r²SCAN+rVV10 run on triclinic C24H32N10O10Zn (P-1) finished: effective electron mass at 4° to the [01−1] direction = 11 m_e, mn* at 3° to the bc-plane normal = 22 m_e, effective electron mass at 7° to the [011] direction = 31 m_e
r2SCAN run on monoclinic Cu-Ag-Sn compound CuAgSn4 (C2/c) finished: hyperbolic window width = 0.00 eV, mean imaginary dielectric constant ε₂ due to interband transitions at wavelengths of 800 to 2500 nm = 77
r2SCAN run on orthorhombic Sr-Pt compound SrPt (Pnma) finished: V/N = 26.4 A^3/atom
r2SCAN run on orthorhombic Zr-Mn-Ga compound ZrMnGa (Amm2) finished: Mn–Ga nearest-neighbor distance = 2.54 angstrom, first-neighbor distance r(Mn–Mn) = 2.56 angstrom, Zr–Mn nearest-neighbor distance = 2.96 angstrom
r²SCAN+rVV10 shifted to the HSE06 gap run on monoclinic potassium sodium thallium chloride KNa2Tl3Cl6 (C2/m) finished: n(589 nm) at 50° from the a axis = 1.90, refractive index n along [010] at λ = 589 nm = 1.90, refractive index (589 nm, 34° from c) = 1.93
r²SCAN+rVV10 run on triclinic C12H6N4 (P-1) finished: enthalpy of formation = 0.15 eV per atom
r²SCAN+rVV10 run on Mg3Cd2O4(OH)2 (P-3m1) finished: enthalpy of formation = -2.02 eV per atom
r²SCAN+U run on tetragonal chromium tin vanadium oxide CrSnVO6 (P42nm) finished: V/N = 10.5 A^3/atom
HSE06 run on monoclinic PaO2HSe (P21/m) finished: calculated energy band gap = 1.22 eV
r²SCAN+rVV10 run on beta-PbCsIBr2 finished: Cs 5p electron count per atom (filled states) = 6.0, occupied Cs 5p band center relative to the valence band maximum = -7.93 eV, Pb 6s electron count per atom (filled states) = 2.0, occupied Pb 6s band center relative to the valence band maximum = -7.18 eV, Pb 6p electron count per atom (filled states) = 1.5, I 5p electron count per atom (filled states) = 5.4
r2SCAN run on cubic niobium ruthenium germanide Nb4Ru7Ge6 (Im-3m) finished: Ru–Ge nearest-neighbor distance = 2.47 angstrom, Nb–Ru nearest-neighbor distance = 2.83 angstrom
r2SCAN run on CaP3 (C2/m) (remark: elastically unstable) finished: second-order elastic constant C11 = 113 GPa, second-order elastic constant C12 = 37.1 GPa, second-order elastic constant C13 = 37.0 GPa, second-order elastic constant C22 = 139 GPa, second-order elastic constant C23 = 3.0 GPa, second-order elastic constant C33 = 99.4 GPa
r2SCAN run on orthorhombic zinc platinum oxide Zn2PtO4 (Imma) finished: cohesive energy with SOC = 4.01 eV per atom
r2SCAN run on Zr2Pd2Ag2InAl (P-4m2) finished: Bader volume averaged over Zr sites = 14.1 Å^3, Bader volume averaged over Pd sites = 22.0 Å^3, Bader volume averaged over Ag sites = 20.0 Å^3, Bader volume averaged over In sites = 19.1 Å^3, Bader volume averaged over Al sites = 11.5 Å^3
HSE06 run on monoclinic thallium niobium bromide Tl2NbBr6 (P21/c) finished: calculated energy band gap = 1.18 eV
r2SCAN run on orthorhombic SnLi2TeO6 (Pnn2) finished: Bader volume averaged over Li sites = 3.1 Å^3, Bader volume averaged over Sn sites = 10.0 Å^3, Bader volume averaged over Te sites = 8.5 Å^3, Bader volume averaged over O sites = 14.1 Å^3
r2SCAN run on Rb2BeF4 (Pnma) finished: EFG tensor eigenvalue Vzz for Be = 0.048 ×10²¹ V/m², Be quadrupolar asymmetry parameter ηQ = 0.98, absolute value of the nuclear quadrupole coupling constant of beryllium = 0.062 MHz, max. NQR freq. (Be) = 0.035 MHz
r2SCAN run on orthorhombic Y-Mn-Ga compound YMn6Ga6 (Imm2) finished: enthalpy of formation = -0.31 eV per atom
r2SCAN run on monoclinic RuP3O9 (P21/c) finished: electron effective mass me* at 4° from a = 4.2 m_e, electron effective mass at 4° from the normal to the ab plane = 26 m_e
r2SCAN run on Ba2InGaO5 (Cmc21) finished: shear elastic modulus = 34.6 GPa, Young's modulus E = 90.9 GPa, Poisson ratio = 0.31, crystallographic density Dx = 6.25 g/cm3, bulk modulus (K) = 79.9 GPa, elastic anisotropy (universal index) = 2.2
r²SCAN+rVV10 run on rhombohedral sodium thallium bromide NaTlBr2 (R-3m) finished: in-plane electron effective mass m*ab = 0.61 m_e, electron effective mass along [001] = 0.47 m_e
r²SCAN+rVV10 run on BaGa2PaBr8 (P2/m) finished: spacing between the uppermost valence band and the next one of like spin = 1.01 eV, energy separation between the spin-up and spin-down valence-band maxima = 0.99 eV
r2SCAN run on Ce2PoO2 (I4/mmm) finished: Ce–O nearest-neighbor distance = 2.37 angstrom, Ce–Po nearest-neighbor distance = 3.60 angstrom
r²SCAN+rVV10 run on trigonal lead lanthanum indium chloride PbLaInCl6 (P-31c) finished: energy above the convex hull = 107 meV atom⁻¹, cohesive energy Ec = 3.86 eV per atom, crystallographic density Dx = 3.70 g/cm3, formation energy with SOC = -1.844 eV per atom